With scalar-relativistic CCSD(T), we obtain for an isolated pair of neutral Cu and Br atoms (lowest electronic state found, classical scattering by the repulsive part of the potential, by centre-of-mass energy) (remark: not checked against measurements) a momentum-transfer cross section at 100 eV of 3.63 Å².
Calculations on an isolated pair of neutral K and Ba atoms (lowest electronic state found, classical scattering by the repulsive part of the potential, by centre-of-mass energy) with scalar-relativistic MP2 (remark: not checked against measurements) yield a momentum-transfer cross section at 100 eV of 5.26 Å², a momentum-transfer cross section at 300 eV of 3.03 Å², a momentum-transfer cross section at 1000 eV of 1.47 Å² and a momentum-transfer cross section at 3000 eV of 0.725 Å².
With scalar-relativistic ωB97M-V, we obtain for the W + Pb system (two neutral atoms in free space) (lowest electronic state found, classical scattering, repulsive part of the potential, vs. center-of-mass energy) (remark: not checked against measurements) a momentum-transfer cross section at 100 eV of 6.01 Å², a momentum-transfer cross section at 300 eV of 3.92 Å², a momentum-transfer cross section at 1000 eV of 2.30 Å² and a momentum-transfer cross section at 3000 eV of 1.34 Å².
Calculations on the C + Co system (two neutral atoms in free space) (lowest electronic state found, classical scattering, repulsive part of the potential, vs. center-of-mass energy) with scalar-relativistic PBE0 (remark: not checked against measurements) yield a momentum-transfer cross section at 100 eV of 1.74 Å², a momentum-transfer cross section at 300 eV of 1.05 Å², a momentum-transfer cross section at 1000 eV of 0.497 Å² and a momentum-transfer cross section at 3000 eV of 0.204 Å².
With scalar-relativistic r²SCAN, we obtain for an isolated pair of neutral Be and F atoms (lowest electronic state found, classical scattering by the repulsive part of the potential, by centre-of-mass energy) (remark: not checked against measurements) a momentum-transfer cross section at 100 eV of 1.15 Å², a momentum-transfer cross section at 300 eV of 0.527 Å², a momentum-transfer cross section at 1000 eV of 0.177 Å² and a momentum-transfer cross section at 3000 eV of 0.0559 Å².
With scalar-relativistic Hartree-Fock, we obtain for the Li + Ir system (two neutral atoms in free space) (lowest electronic state found, classical scattering, repulsive part of the potential, vs. center-of-mass energy) (remark: not checked against measurements) a momentum-transfer cross section at 100 eV of 2.09 Å², a momentum-transfer cross section at 300 eV of 1.15 Å², a momentum-transfer cross section at 1000 eV of 0.528 Å² and a momentum-transfer cross section at 3000 eV of 0.224 Å².
Calculations on an isolated pair of neutral O and I atoms (lowest electronic state found, classical scattering by the repulsive part of the potential, by centre-of-mass energy) with scalar-relativistic r²SCAN (remark: not checked against measurements) yield a momentum-transfer cross section at 100 eV of 3.17 Å², a momentum-transfer cross section at 300 eV of 1.90 Å², a momentum-transfer cross section at 1000 eV of 0.921 Å² and a momentum-transfer cross section at 3000 eV of 0.420 Å².
With scalar-relativistic Hartree-Fock, we obtain for the F + V system (two neutral atoms in free space) (lowest electronic state found, classical scattering, repulsive part of the potential, vs. center-of-mass energy) (remark: not checked against measurements) a momentum-transfer cross section at 100 eV of 2.20 Å², a momentum-transfer cross section at 300 eV of 1.25 Å², a momentum-transfer cross section at 1000 eV of 0.619 Å² and a momentum-transfer cross section at 3000 eV of 0.261 Å².
Calculations on an isolated pair of neutral Se and Cd atoms (lowest electronic state found, classical scattering by the repulsive part of the potential, by centre-of-mass energy) with scalar-relativistic PBE0 (remark: not checked against measurements) yield a momentum-transfer cross section at 100 eV of 4.57 Å², a momentum-transfer cross section at 300 eV of 2.96 Å², a momentum-transfer cross section at 1000 eV of 1.67 Å² and a momentum-transfer cross section at 3000 eV of 0.869 Å².
With scalar-relativistic MP2, we obtain for the Li + Ru system (two neutral atoms in free space) (lowest electronic state found, classical scattering, repulsive part of the potential, vs. center-of-mass energy) (remark: not checked against measurements) a momentum-transfer cross section at 100 eV of 1.88 Å², a momentum-transfer cross section at 300 eV of 1.00 Å², a momentum-transfer cross section at 1000 eV of 0.443 Å² and a momentum-transfer cross section at 3000 eV of 0.173 Å².
With scalar-relativistic r²SCAN, we obtain for an isolated pair of neutral Cs and Re atoms (lowest electronic state found, classical scattering by the repulsive part of the potential, by centre-of-mass energy) (remark: not checked against measurements) a momentum-transfer cross section at 100 eV of 5.83 Å², a momentum-transfer cross section at 300 eV of 3.81 Å², a momentum-transfer cross section at 1000 eV of 2.19 Å² and a momentum-transfer cross section at 3000 eV of 1.23 Å².
Calculations on the Tc + Au system (two neutral atoms in free space) (lowest electronic state found, classical scattering, repulsive part of the potential, vs. center-of-mass energy) with scalar-relativistic MP2 (remark: not checked against measurements) yield a momentum-transfer cross section at 100 eV of 5.19 Å².
Calculations on the Na + I system (two neutral atoms in free space) (lowest electronic state found, classical scattering, repulsive part of the potential, vs. center-of-mass energy) with scalar-relativistic MP2 (remark: not checked against measurements) yield a momentum-transfer cross section at 100 eV of 3.72 Å², a momentum-transfer cross section at 300 eV of 2.23 Å² and a momentum-transfer cross section at 1000 eV of 1.11 Å².
With scalar-relativistic LDA, we obtain for the Ru + La system (two neutral atoms in free space) (lowest electronic state found, classical scattering, repulsive part of the potential, vs. center-of-mass energy) (remark: not checked against measurements) a momentum-transfer cross section at 100 eV of 4.85 Å², a momentum-transfer cross section at 300 eV of 3.36 Å², a momentum-transfer cross section at 1000 eV of 1.96 Å² and a momentum-transfer cross section at 3000 eV of 1.07 Å².
With scalar-relativistic MP2, we obtain for the Cl + As system (two neutral atoms in free space) (lowest electronic state found, classical scattering, repulsive part of the potential, vs. center-of-mass energy) (remark: not checked against measurements) a momentum-transfer cross section at 100 eV of 3.68 Å², a momentum-transfer cross section at 300 eV of 2.13 Å² and a momentum-transfer cross section at 1000 eV of 1.06 Å².
Calculations on the Sn + Te system (two neutral atoms in free space) (lowest electronic state found, classical scattering, repulsive part of the potential, vs. center-of-mass energy) with scalar-relativistic Hartree-Fock (remark: not checked against measurements) yield a momentum-transfer cross section at 100 eV of 5.73 Å², a momentum-transfer cross section at 300 eV of 3.71 Å², a momentum-transfer cross section at 1000 eV of 2.12 Å² and a momentum-transfer cross section at 3000 eV of 1.13 Å².
With scalar-relativistic ωB97M-V, we obtain for an isolated pair of neutral Al atoms (lowest electronic state found, classical scattering by the repulsive part of the potential, by centre-of-mass energy) (remark: not checked against measurements) a momentum-transfer cross section at 100 eV of 2.59 Å², a momentum-transfer cross section at 300 eV of 1.39 Å², a momentum-transfer cross section at 1000 eV of 0.608 Å² and a momentum-transfer cross section at 3000 eV of 0.239 Å².
With scalar-relativistic Hartree-Fock, we obtain for the Li + Lu system (two neutral atoms in free space) (lowest electronic state found, classical scattering, repulsive part of the potential, vs. center-of-mass energy) (remark: not checked against measurements) a momentum-transfer cross section at 100 eV of 2.18 Å², a momentum-transfer cross section at 300 eV of 1.12 Å², a momentum-transfer cross section at 1000 eV of 0.501 Å² and a momentum-transfer cross section at 3000 eV of 0.212 Å².
With scalar-relativistic ωB97M-V, we obtain for the As + Kr system (two neutral atoms in free space) (lowest electronic state found, classical scattering, repulsive part of the potential, vs. center-of-mass energy) (remark: not checked against measurements) a momentum-transfer cross section at 100 eV of 4.46 Å², a momentum-transfer cross section at 300 eV of 2.67 Å², a momentum-transfer cross section at 1000 eV of 1.43 Å² and a momentum-transfer cross section at 3000 eV of 0.750 Å².
Calculations on the Zr + In system (two neutral atoms in free space) (lowest electronic state found, classical scattering, repulsive part of the potential, vs. center-of-mass energy) with scalar-relativistic MP2 (remark: not checked against measurements; less sure, as one determinant describes the pair poorly) yield a momentum-transfer cross section at 100 eV of 5.25 Å².
Calculations on the Cl + Rh system (two neutral atoms in free space) (lowest electronic state found, classical scattering, repulsive part of the potential, vs. center-of-mass energy) with scalar-relativistic MP2 (remark: not checked against measurements) yield a momentum-transfer cross section at 100 eV of 3.68 Å², a momentum-transfer cross section at 300 eV of 2.34 Å², a momentum-transfer cross section at 1000 eV of 1.25 Å² and a momentum-transfer cross section at 3000 eV of 0.609 Å².
With scalar-relativistic MP2, we obtain for the Ga + Zr system (two neutral atoms in free space) (lowest electronic state found, classical scattering, repulsive part of the potential, vs. center-of-mass energy) (remark: not checked against measurements; less sure, as one determinant describes the pair poorly) a momentum-transfer cross section at 100 eV of 4.25 Å², a momentum-transfer cross section at 300 eV of 2.60 Å², a momentum-transfer cross section at 1000 eV of 1.42 Å² and a momentum-transfer cross section at 3000 eV of 0.761 Å².
Calculations on an isolated pair of neutral Cr and Tc atoms (lowest electronic state found, classical scattering by the repulsive part of the potential, by centre-of-mass energy) with scalar-relativistic CCSD(T) (remark: not checked against measurements; less sure, as one determinant describes the pair poorly) yield a momentum-transfer cross section at 100 eV of 3.52 Å², a momentum-transfer cross section at 300 eV of 2.32 Å², a momentum-transfer cross section at 1000 eV of 1.35 Å² and a momentum-transfer cross section at 3000 eV of 0.701 Å².
Calculations on the Ca + Cr system (two neutral atoms in free space) (lowest electronic state found, classical scattering, repulsive part of the potential, vs. center-of-mass energy) with scalar-relativistic MP2 (remark: not checked against measurements; far from CCSD(T), as second order isn't enough) yield a momentum-transfer cross section at 100 eV of 3.11 Å², a momentum-transfer cross section at 300 eV of 1.83 Å², a momentum-transfer cross section at 1000 eV of 0.968 Å² and a momentum-transfer cross section at 3000 eV of 0.458 Å².
With scalar-relativistic PBE0, we obtain for the He + Li system (two neutral atoms in free space) (lowest electronic state found, classical scattering, repulsive part of the potential, vs. center-of-mass energy) (remark: not checked against measurements) a momentum-transfer cross section at 100 eV of 0.463 Å², a momentum-transfer cross section at 300 eV of 0.137 Å² and a momentum-transfer cross section at 1000 eV of 0.0290 Å².
With scalar-relativistic PBE0, we obtain for the Li + In system (two neutral atoms in free space) (lowest electronic state found, classical scattering, repulsive part of the potential, vs. center-of-mass energy) (remark: not checked against measurements) a momentum-transfer cross section at 100 eV of 2.16 Å², a momentum-transfer cross section at 300 eV of 1.12 Å², a momentum-transfer cross section at 1000 eV of 0.472 Å² and a momentum-transfer cross section at 3000 eV of 0.189 Å².
With scalar-relativistic CCSD(T), we obtain for the P + Hg system (two neutral atoms in free space) (lowest electronic state found, classical scattering, repulsive part of the potential, vs. center-of-mass energy) (remark: not checked against measurements) a momentum-transfer cross section at 100 eV of 4.17 Å², a momentum-transfer cross section at 300 eV of 2.61 Å² and a momentum-transfer cross section at 1000 eV of 1.40 Å².
Calculations on the Si + Tl system (two neutral atoms in free space) (lowest electronic state found, classical scattering, repulsive part of the potential, vs. center-of-mass energy) with scalar-relativistic r²SCAN (remark: not checked against measurements) yield a momentum-transfer cross section at 100 eV of 4.17 Å², a momentum-transfer cross section at 300 eV of 2.59 Å², a momentum-transfer cross section at 1000 eV of 1.37 Å² and a momentum-transfer cross section at 3000 eV of 0.688 Å².
Calculations on a single gas-phase pair of neutral Ag atoms (lowest electronic state found, classical scattering, repulsive part of the potential, vs. center-of-mass energy) with scalar-relativistic PBE0 (remark: not checked against measurements) yield a momentum-transfer cross section at 100 eV of 5.27 Å², a momentum-transfer cross section at 300 eV of 3.37 Å², a momentum-transfer cross section at 1000 eV of 1.88 Å² and a momentum-transfer cross section at 3000 eV of 1.04 Å².
Calculations on the Na + Ar system (two neutral atoms in free space) (lowest electronic state found, classical scattering, repulsive part of the potential, vs. center-of-mass energy) with scalar-relativistic r²SCAN (remark: not checked against measurements) yield a momentum-transfer cross section at 100 eV of 2.85 Å², a momentum-transfer cross section at 300 eV of 1.45 Å², a momentum-transfer cross section at 1000 eV of 0.670 Å² and a momentum-transfer cross section at 3000 eV of 0.268 Å².
With scalar-relativistic ωB97M-V, we obtain for the S + K system (two neutral atoms in free space) (lowest electronic state found, classical scattering, repulsive part of the potential, vs. center-of-mass energy) (remark: not checked against measurements) a momentum-transfer cross section at 100 eV of 3.41 Å², a momentum-transfer cross section at 300 eV of 1.97 Å², a momentum-transfer cross section at 1000 eV of 0.850 Å² and a momentum-transfer cross section at 3000 eV of 0.367 Å².
With scalar-relativistic Hartree-Fock, we obtain for the Sc + Sn system (two neutral atoms in free space) (lowest electronic state found, classical scattering, repulsive part of the potential, vs. center-of-mass energy) (remark: not checked against measurements) a momentum-transfer cross section at 100 eV of 4.79 Å², a momentum-transfer cross section at 300 eV of 2.79 Å², a momentum-transfer cross section at 1000 eV of 1.43 Å² and a momentum-transfer cross section at 3000 eV of 0.724 Å².